DFT results

[PBEsol+DMFT] Cu3AsS4 (P-43m), Ni substituting for Cu, 1 in 12: long-time d-shell moment in the paramagnet (maximum over sites) = 0.604 Bohr magnetons, largest instantaneous d-electron local moment = 1.067 Bohr magnetons
[r2SCAN meta-GGA] NiWO4 (nickel tungstate) (P21/c), (001) surface plane, 7.5 Å thick (remark: doubtful: the cell's symmetry or starting geometry may have kept it from a lower structure): theoretical energy gap = 1.74 eV [observed: bulk NiWO4 (wolframite, P2/c): band gap = 2.97 eV]
[HSE12s] (010)-oriented Ca2InIr2Sn3 surface (Cm), 8.7 Å thick: theoretical energy gap = 0.00 eV
[DFT (PBEsol)] AgIIn2Te3 (P1), Te_I^{0}, simulation box of 28 atoms: mean outward relaxation of the nearest neighbours around the defect = -0.298 angstrom, maximum host-atom displacement = 0.331 angstrom
[optB88-vdW] Mg2SnZnO4 (Pm), Bi substituting for Sn, 1 in 4 (remark: doubtful: it includes the strain energy of another functional's geometry): substitution energy = 1.35 eV
[HSE06 hybrid DFT] stannite copper cadmium germanium selenide, N_Se, substituted fraction x = 1/16: substitution energy = 3.04 eV
[r2SCAN meta-GGA] CsAlC2O6 (R-3), neutral Ar interstitial, 40-atom cell, from the pure elements: ΔE_f = 1.62 eV
[BEEF-vdW] Ag2MgSnTe4 (I-4), Cd_Ag (site 2 of 2), substituted fraction x = 1/8 (remark: doubtful: it includes the strain energy of another functional's geometry): substitution energy = -0.47 eV
[r2SCAN meta-GGA] CoLa8Rh5 (I-4), Ru_Rh (site 1 of 2), substituted fraction x = 1/10: substitution energy = 1.26 eV
[r2SCAN meta-GGA] (100)-oriented AsS3Sc4 surface (I4/mmm), 5.2 Å thick: E_vac − E_F = 3.19 eV
[MVS] F4PbPd (I4/mcm), Pd_i^{0}, simulation box of 24 atoms: theoretical energy separation between the highest filled and lowest empty states = 0.076 eV
[r2SCAN meta-GGA] Al7As2Sb5 (Cm), V_Al^{0} (site 2 of 7), pure-element reservoirs, 42-atom supercell: ΔE_f = 3.15 eV
[SCAN+rVV10] (001)-oriented Ag2Mg4Sr surface (P42/mnm), 11.4 Å thick (remark: doubtful): density of states within about 0.2 eV of the Fermi energy = 0.466 states/eV per atom
[r2SCAN+D3(BJ)-ATM] (010)-oriented B2Rh2Sr surface (Fddd), 4.7 Å thick (remark: doubtful): density of states within about 0.2 eV of the Fermi energy = 0.510 states/eV per atom
[r2SCAN meta-GGA] Ag3Ga2, slab model of the (0001) surface, thickness ≈ 11 Å, In substituted for the outermost Ga (remark: doubtful: this method may have relaxed the cell to another structure than the given one): density of states within about 0.2 eV of the Fermi energy = 0.298 states/eV per atom
[r2SCAN meta-GGA] CdMgO6Zn4 (Cmmm): harmonic mean of the directional hole effective masses = 0.695 m₀, ΔH_mix relative to MgZn2O3 (I4/mmm) and CdZn2O3 (I4/mmm) = 22.69 meV/atom
[DFT (PBEsol)] N2SbU2 (P-3m1), S_Sb, substituted fraction x = 1/6: substitution energy = -1.82 eV
[HSE06 hybrid DFT] CrSCl (chromium sulfide chloride) (Pmmn), S_Cl^{0}, simulation box of 24 atoms (remark: doubtful): theoretical largest eigenvalue gap in the neighborhood of the Fermi level = 1.512 eV, theoretical energy separation between the highest filled and lowest empty states = 1.512 eV, net spin magnetic moment per cell = 23 Bohr magnetons, max. atomic spin moment m_s = 3.040 Bohr magnetons
[DFT (PBEsol)] BaZnAl2 (R-3m), (11-20) surface, 4.3 Å film: E_vac − E_F = 3.53 eV
[DFT-LDA] Al3Fe2Ni (P4/mmm), Pb_Al (next to 6 Al and 8 Fe), substituted fraction x = 1/12: density of states within about 0.4 eV of the Fermi energy = 0.888 states/eV per atom, max. atomic spin moment m_s = 0.000 Bohr magnetons
[HSE06 hybrid DFT] TiSi2C3 (P3m1), Hf substituting for Ti, 1 in 9: theoretical largest eigenvalue gap in the neighborhood of the Fermi level = 1.884 eV, theoretical energy separation between the highest filled and lowest empty states = 1.884 eV
[PBE0] Hg5Mg2Te7 (Cm), V_Te^{0} (site 1 of 7), simulation box of 42 atoms (remark: doubtful: the result may have an error that comes from the set-up or the analysis): theoretical largest eigenvalue gap in the neighborhood of the Fermi level = 0.960 eV, theoretical energy separation between the highest filled and lowest empty states = 0.960 eV
[r2SCAN+rVV10] YRh3Cu2 (P6/mmm), neutral O interstitial, 36-atom cell, from the pure elements (remark: doubtful: it includes the strain energy of another functional's geometry): ΔE_f = -2.22 eV
[r2SCAN meta-GGA] TiMoS2Se2 (P3m1): density of states within about 0.4 eV of the Fermi energy = 0.265 states/eV per atom
[r2SCAN meta-GGA] Al2AsGa4P3Sb2 (R3): CBM effective mass = 0.20 m₀
[r2SCAN meta-GGA] F3N2OSr6 (C2/m), Cu_i^{0}, simulation box of 36 atoms: maximum host-atom displacement = 0.649 angstrom
[DSH] monoclinic lanthanum oxyorthosilicate, Fe_Si, substituted fraction x = 1/4: theoretical largest eigenvalue gap in the neighborhood of the Fermi level = 3.517 eV, theoretical energy separation between the highest filled and lowest empty states = 3.517 eV, net spin magnetic moment per cell = 4 Bohr magnetons, max. atomic spin moment m_s = 3.684 Bohr magnetons [observed: La2SiO5 (P21/c): optical gap = 4.94 eV (undoped, indirect-allowed Tauc plot, diffuse reflectance)]
[v2-sregTM] IrMo2Rh (Pmm2): density of states within about 0.4 eV of the Fermi energy = 0.771 states/eV per atom
[DFT-LDA] AuIrNb6 (Pm-3) (remark: doubtful: it includes the strain energy of another functional's geometry): ΔE_f = -0.26 eV per atom
[HSEsol] Bi2PdSn6 (P31m): density of states within about 0.4 eV of the Fermi energy = 0.384 states/eV per atom
[r2SCAN+rVV10] IrInO4 (P21/c), neutral Li interstitial, 24-atom cell: density of states within about 0.4 eV of the Fermi energy = 0.441 states/eV per atom
[N12] Li2In2STe3 (C2), Bi substituting for Te (site 1 of 2), 1 in 12 (remark: doubtful: it includes the strain energy of another functional's geometry): substitution energy = 1.71 eV